Task: estimate the r2SCAN+rVV10 result for the (101) surface of tetragonal WSi2 (space group I4/mmm).
Answer: surface energy γ 2.57 J/m2